DFT results

Q: What does r2SCAN+rVV10 give for glassy Ge40As17Se43 (remark: a learned potential made the glass; its conductivities tend to be high)?
A: The minimum thermal conductivity κ_min at 300 K from the Cahill model is 0.36 W/mK, the Cahill-Pohl minimum thermal conductivity at high temperature is 0.37 W/mK, the P-wave velocity V_P is 2.77 km s⁻¹ and the shear wave velocity is 1.56 km s⁻¹.

Q: What does r2SCAN+rVV10 give for amorphous Zn65Al14Si13Sn8 oxide (remark: a learned potential made the glass)?
A: The minimum thermal conductivity κ_min at 300 K from the Cahill model is 1.0 W/mK, the Cahill-Pohl minimum thermal conductivity at high temperature is 1.2 W/mK, the P-wave velocity V_P is 5.53 km s⁻¹ and the shear wave velocity is 2.81 km s⁻¹.